Calculated properties

Within HSE06 on r²SCAN geometries, an O atom (bonded to 2 In and 2 Zn at 2.00 to 2.25 Å) in non-crystalline In-Zn oxide of metal composition In:Zn = 2:1 (defect-free, melt-quenched sample 5) (remark: such values missed their lab check; a learned potential made the glass) is found to have a quadrupole coupling C_Q of ¹⁷O of 1.91 MHz.

The Hf(La) defect in hexagonal La2O3 (spin state with total moment 0 μB for defect charge +1 and 1 μB for defect charge 0, metastable form of the defect at charge +1) was studied in HISS (remark: a lower state was found; one charge is never the lowest (negative U); this method missed its lab check), where its transition level above valence band (+1/0) equals 5.45 eV and its transition level below conduction band (+1/0) equals 0.44 eV.

Within ωB97M-V/SMD//B3LYP-D4 with no outer waters, [Hf(C2H3O2)2(OH)3(H2O)]⁻(aq) (pentagonal bipyramidal, singlet, ligand bound by 3 carboxyl O; ligand, in any protonation state: acetate) is found to have an intrinsic atomic orbital charge on Hf of 1.67 e, a mean intrinsic atomic orbital charge per acetate ligand of -0.58 e, a mean intrinsic atomic orbital charge per hydroxide ligand of -0.53 e, an intrinsic atomic orbital charge on the water ligand of 0.07 e and an intrinsic atomic orbital charge on the most positive H of 0.418 e.

the reaction Ni(tmeda)(CH3)Cl* + H* → Ni(tmeda)Cl* + CH4* on Al-terminated Ni2Al3(10-11) (tmeda: tetramethylethylenediamine) was studied in harmonic transition-state theory on rev-vdW-DF2 (remark: this method missed its lab check on barriers; a bond is so stretched that an adsorbate may be little more than its pieces; the barrier may be far too high, as the path may not begin at the reactant's lowest pose; only an estimate, as no saddle converged; further bonds break past the saddle), where its log10 of the forward rate constant in s⁻¹ (200 °C, per site at unit coverages) equals -13.6, its log10 of the forward rate constant in s⁻¹ (300 °C, per site at unit coverages) equals -8.8 and its log10 of the forward rate constant in s⁻¹ (400 °C, per site at unit coverages) equals -5.4.

Within HSE06 ΔSCF on r²SCAN geometries, an O atom (neighbours Ga at 1.80 Å (which has 4 O), Ga at 1.82 Å (4 O), In at 2.20 Å (6 O); 2.54 Å from the defect) at an O vacancy (charge +2; the missing O was bonded to 1 In and 2 Ga; nearest metals Ga at 2.6 Å, In at 2.7 Å, In at 2.9 Å, Ga at 2.9 Å and Ga at 3.5 Å) in non-crystalline In-Ga oxide of metal composition In:Ga = 2:1 (remark: not checked against measurements; a learned potential made the glass; includes a lasting rearrangement of the glass; without the cell's charged background, about 0.2 eV higher per unit of positive charge) is found to have a core-level O 1s binding-energy shift (relative to its element's mean in the defect-free film) of 0.64 eV.

The C(Se) defect in zinc-blende ZnSe in #216 (q = -2) was studied in DFT-r2SCAN, where its on-site force constant of C (in any direction) equals 16.6 eV/Å².

Within LC-ωPBE-D3(BJ)/SMD//B3LYP-D4, the Si–C bond-breaking reaction of Si(OH)3-CH2Si(OH)3 (a cluster modeling SiC or SiCO) with F⁻ in water (with 3 extra explicit water molecules and 1 M etchant, via an associative route) (remark: this method missed its lab check; the change with temperature is unreliable) is found to have a log10 of the Eyring rate per bond in s⁻¹ (80 °C, 1 mol/L of etchant) of -10.7.

Within rev-vdW-DF2, the band of the Si-O stretch of O bonded to Hf and Si (one mode per cell) at the reacting site after the step Hf-O-H* + Ti(OMe)4 → Hf-O-Ti(OMe)3* + MeOH (earlier: HfCl4 binds at O-H and loses Cl as HCl, then H2O replaces the grafted group's Cl with OH, releasing HCl (three times)) on α-cristobalite SiO2(101) slab bearing 4.9 single silanols (≡Si-OH) per square nanometer of surface (simulation cell of 1.6 nm²) (remark: the product may have lower forms) is found to have a mean length of the stretching bonds of 1.614 Å.

acetic acid adsorbed on bare β-Si3N4(10-10) (coverage 0.76 per nm², intact) was studied in r²SCAN+rVV10 (remark: not checked against measurements; at best metastable, as a reacted form is lower in r2SCAN+rVV10; a bond of the surface opens), where its adsorption energy (negative if bound) equals -2.83 eV.

Within DFT-r2SCAN, an O atom (bonded to 3 In at 2.11 to 2.20 Å) in amorphous In-Ga-Zn oxide (In:Ga:Zn = 3:2:1) (defect-free, quenched sample 8) (remark: such values missed their lab check; a learned potential made the glass) is found to have a quadrupole coupling C_Q of ¹⁷O of 5.44 MHz and a field-gradient asymmetry η of 0.32.

Within optB88-vdW//rev-vdW-DF2, additional I atom adsorbed on the Si-terminated (110) surface of Mo3Si carrying 5.9 preadsorbed I per nm² (A = 1.35 nm²) (remark: the same calculation in rev-vdW-DF2 missed its lab check on clean surfaces) is found to have an adsorption energy (negative if bound) of -1.27 eV and a change in adsorption energy from the clean surface (positive if weaker) of 1.28 eV.

Within HSE06-D3(BJ)//r²SCAN+rVV10 with a ωB97M-V cluster correction, the etch step (*Ge)2(*GeBr)GeBr + F(g) → (*Ge)2GeBrF + *GeBr• (F• breaking the Ge-Ge dimer bond) on Ge(100)-(2×1) slab fully Br-capped at the dimers, one Br per dimer atom (cell area 1.28 nm²) (remark: r2SCAN+rVV10 missed its lab check on barriers; a barrierless path may exist; any barrier to the etchant's arrival is left out; its electronic state is in doubt; semilocal DFT tends to lower or remove radicals' barriers; the saddle covers only a later part of the step) is found to have a transition-state energy (relative to the separated reactants) of -2.34 eV.

the elementary step CH3NH2* → CH3NH* + H* on the Al/Cu-terminated η2-CuAl(001) surface, with cell axes ordered b < c < a was studied in harmonic transition-state theory on r²SCAN+rVV10//rev-vdW-DF2 (remark: the same calculation in rev-vdW-DF2 missed its lab check on barriers), where its log10 of the forward rate constant in s⁻¹ (200 °C) equals 2.2, its log10 of the forward rate constant in s⁻¹ (300 °C) equals 4.1, its log10 of the forward rate constant in s⁻¹ (400 °C) equals 5.4, its log10 of the backward rate constant in s⁻¹ (300 °C, per site at unit coverages) equals 2.8 and its log10 of the reaction probability per collision from the gas (300 °C) equals -0.4.

The Rh(Ga) defect in zinc-blende GaAs in #216 (global-minimum configuration found for each charge state) was studied in DD-r²SCAN, where its relaxation volume (charge -1, Fermi level at the valence band top) equals -0.3 Å³, its relaxation volume (charge -1, Fermi level at the conduction band bottom) equals -18.6 Å³, its slope of the formation energy with tensile biaxial strain in the (001) plane (charge -1, Fermi level at the valence band top) equals 2 meV/% and its slope of the formation energy with tensile strain under uniaxial stress along [110] (charge -1, Fermi level at the valence band top) equals 1 meV/%.

Within PBEsol ΔSCF on r²SCAN+rVV10 geometries, a C atom (in C5HF6O2; bonded to 3 F and C; one of 2 alike) of reacted hexafluoroacetylacetone (enol) (split into C5HF6O2 (on Zn) and H (on O)) on fluorinated wurtzite ZnO(10-10), with 11.9 F per nm² (coverage 0.75 per nm²) (remark: its lab check passed, but had no case like this; the surface is metastable, as it has a lower form; other products may be lower) is found to have a core-level C 1s binding energy (from the vacuum level of the adsorbate-free surface, calibrated to one measured line) of 297.97 eV.

a shorted capacitor of tetragonal (P4mm) PbZr0.5Ti0.5O3 (001) between TiC(001) electrodes (17 cation planes thick, ending in PbO, ordered alloy, rock-salt TiC strained to fit the film, abrupt single-domain model) was studied in HSE06 band edges on the r²SCAN+rVV10 line-up (remark: this method missed its lab check; the electrode is strained by up to 7.7%; a band edge is near the Fermi level in r2SCAN+rVV10, so carriers may spill into the film), where its electron barrier (interface that the polarization points away from) equals 1.74 eV, its electron barrier (interface that the polarization points toward) equals 0.32 eV, its hole barrier (interface that the polarization points away from) equals 1.82 eV and its hole barrier (interface that the polarization points toward) equals 3.23 eV.

Within rev-vdW-DF2, CH2CHCH* → CHCHCH* + H* on Al/Cu-terminated θ-CuAl2(101) (remark: not checked against measurements; the surface itself rearranges) is found to have a reaction energy (each species adsorbed separately) of 0.28 eV.

Within RPBE//r²SCAN+rVV10, the reaction Al* + F* + HI(g) → AlI* + HF(g) at a top Al atom (originally bonded to 3 F and 3 O) on fluorinated α-Al2O3(0001) with 10.2 F/nm² (rebuilt surface geometry, in-plane cell area 1.37 nm²) (remark: not checked against measurements; the surface has many rebuilt forms, and lower ones may exist) is found to have a reaction energy of the ligand's uptake of 0.11 eV.

the surface step Al(CH3)2Cl* + ZrBr4* → Al(CH3)2BrCl* + ZrBr3* at the Al-terminated (110) facet of D0_23-type ZrAl3 was studied in optB88-vdW//rev-vdW-DF2 (remark: this method puts whole depositions too far uphill), where its reaction energy (each species adsorbed separately) equals 0.67 eV.

An O atom (neighbours Ga at 1.82 Å (which has 5 O), Ga at 1.85 Å (4 O), In at 2.09 Å (6 O); 3.66 Å from the defect) at interstitial H (charge -1; as H on metal; nearest metals Ga at 1.5 Å, Ga at 1.9 Å, Ga at 2.8 Å, In at 3.0 Å and Ga at 3.1 Å) in non-crystalline In-Ga oxide of metal composition In:Ga = 1:2 was studied in r²SCAN ΔSCF (remark: not checked against measurements; a learned potential made the glass; usually not the lowest form at this charge; without the cell's charged background, about 0.2 eV higher per unit of positive charge), where its core-level O 1s binding-energy shift (relative to its element's mean in the defect-free film) equals -0.23 eV.

C on O's site next to Mg on Ga's site in β-Ga2O3 in C2/m (charge +2, spin 1/2, on the O site with 3 Ga at a mean 1.91 Å and the Ga site with 6 O at a mean 2.00 Å, about C1 symmetry, nucleus: Ga with 3 O at 1.81 to 1.86 Å and 1 C at 2.01 Å, 2.01 Å from the atom with the most spin) was studied in r²SCAN on HSE06 geometries (remark: the isotropic part lacks core polarization; in a test radical the isotropic part was over 25% off the all-electron value), where its isotropic ⁶⁹Ga hyperfine coupling a equals 41.8 MHz and its axial ⁶⁹Ga hyperfine coupling b (A∥ = a + 2b) equals 15.3 MHz.

Within DFT-r2SCAN, the Ru-O pair (Ru on Ni's site and O off-centre on a vacant Ni site) in NiAl in #221 (CsCl-type structure, 108-site supercell) (remark: not checked against measurements; may include binding to the vacancy beside O; only an order of magnitude, with no vibrational entropy) is found to have a log10 of the equilibrium pairing constant (the pairs' concentration over the product of the lone atoms', all per host atom, in dilute solution at 100 °C) of 2.7 and a log10 of the equilibrium pairing constant (the pairs' concentration over the product of the lone atoms', all per host atom, in dilute solution at 400 °C) of 2.1.

Within DFT-HSE06, an O vacancy with added H near the interface of amorphous HfO2 on amorphous Al2O3 (0.1 Å into the amorphous Al2O3 from interface 1) (remark: one site in one model; the defect moves or rebonds away from this site; a lower structure may be missing; the passivant doesn't stay bonded at the defect; its depth differs with its charge; not checked against measurements) is found to have a binding energy (positive if bound) relative to interstitial H 5.8 Å into the amorphous HfO2 (Fermi level at mid-gap of amorphous HfO2) of -0.45 eV.

Within r²SCAN on HSE06 geometries, the B(Al)-C(N) complex in wurtzite AlN (charge 0, spin 1/2, about C1 symmetry, nucleus: N with 4 Al at 1.89 to 1.91 Å, 3.03 Å from the atom with the most spin) is found to have a quadrupole coupling eQVzz/h of ¹⁴N of 0.38 MHz and a net spin on the atom (in its Voronoi cell) of 0.054 electrons.

*HCOOH → *HCOO + *H on C6H6*-precovered Mo(110), 1.7 C6H6* nm⁻² (A = 1.75 nm²) was studied in RPBE//rev-vdW-DF2 (remark: any barrier to entering the layer is left out), where its energy of the transition state relative to the gas-phase reactant equals -0.01 eV.

Within DFT-HSE06, Si DB with N_2O backbonding near the Si2N2O/Si(001) interface (3.4 Å into the amorphous Si2N2O from interface 2, total charge 0, reaction: Si• + HF → Si-F + H) (remark: one path at one site in one model; the released atom ends up bonded, not free; an end point may not be fully relaxed; not checked against measurements) is found to have an energy of the final state relative to the neutral dangling bond alone and HF in the gas of -0.73 eV.

The Rh(Hf) defect in HfZrO4 in #7 (polar orthorhombic phase, Hf and Zr in alternate (001) planes, charge +1, spin 1, about C1 symmetry, nucleus: O with 1 Rh at 2.04 Å, 2 Zr at 2.14 to 2.27 Å and 1 Hf at 2.40 Å, 2.04 Å from the atom with the most spin) was studied in r²SCAN on HSE06 geometries, where its quadrupole coupling eQVzz/h of ¹⁷O equals -4.91 MHz and its net spin on the atom (in its Voronoi cell) equals 0.081 electrons.

One impact of a neutral 75 eV Ar atom on Si(100)-(2×1) with Br-saturated dimers (1 Br on each dimer Si) (0° incidence, targeted 0.1 Å from the highest atom, which is Br, passing 0.10 Å from Br 2.1 Å over the top and 0.70 Å from Si level with the top, 0 K slab, when the force on the projectile peaks) was studied in r²SCAN+rVV10 on r²SCAN geometries (remark: not checked against measurements; one trajectory, not a mean), where its potential energy (relative to the slab at rest and the projectile far away) equals 52.04 eV.

Within DFT-r2SCAN, the P(i) defect in TaC in #225 (P kicks out one C and occupies its site, PH3 and H2 partial pressures of 1 bar each, neglecting compound formation) (remark: not checked against measurements; the small cell strains the interstitial, raising its energy) is found to have a log10 of the solubility in P atoms per host atom (100 °C) of -94.5, a log10 of the solubility in P atoms per host atom (400 °C) of -51.7 and a log10 of the solubility in P atoms per host atom (800 °C) of -31.8.

F on O's site next to a vacancy of Mg in MgO in Fm-3m (charge +2, spin 3/2, about C2v symmetry, nucleus: Mg with 6 O at 2.00 to 2.25 Å, 2.25 Å from the atom with the most spin, mean of 2 alike) was studied in DD-PBE0 on HSE06 geometries (remark: HSE06, which gave the structure, may spread the hole too far; the isotropic part lacks core polarization), where its isotropic ²⁵Mg hyperfine coupling a equals 1.83 MHz and its axial ²⁵Mg hyperfine coupling b (A∥ = a + 2b) equals -0.29 MHz.

A Zn atom (bonded to 3 O; to 4 O without the defect; 1.71 Å from the defect) at an O vacancy with one H 3.0 Å away (charge -1; as H on metal; the missing O was bonded to 1 In and 2 Zn; the metals nearest to the vacant site are In at 1.5 Å, Zn at 1.7 Å, Zn at 2.6 Å, Ga at 3.1 Å and Zn at 3.1 Å) in amorphous indium gallium zinc oxide with an atomic ratio of In:Ga:Zn = 1:1:4 was studied in HSE06 on r²SCAN geometries (remark: such values missed their lab check; a learned potential made the glass; metals trap two of the electrons, and in HSE06 such forms are almost never as stable as charge +1), where its quadrupole coupling C_Q of ⁶⁷Zn equals 14.2 MHz.

Within DFT-r2SCAN, a Zn atom (bonded to 2 O; to 3 O without the defect; 1.39 Å from the defect) at an O vacancy with one H 3.2 Å away (charge -1; as H on metal; the missing O was bonded to 3 In and 1 Ga; the metals nearest to the vacant site are Zn at 1.4 Å, In at 1.8 Å, In at 2.3 Å, Ga at 3.0 Å and Ga at 3.5 Å) in amorphous InGaZnO4 with a low mass density of 5.53 g cm⁻³ (remark: not checked against measurements; a learned potential made the glass; metals trap two of the electrons, and in HSE06 such forms are almost never as stable as charge +1; includes a lasting rearrangement of the glass; without the cell's charged background, about 0.2 eV higher per unit of positive charge; with the core hole its sign may differ) is found to have an initial-state Zn 1s binding-energy shift (relative to its element's mean in the defect-free film) of 1.10 eV and an initial-state Zn 1s binding-energy shift (relative to the same atom without the defect) of 0.45 eV.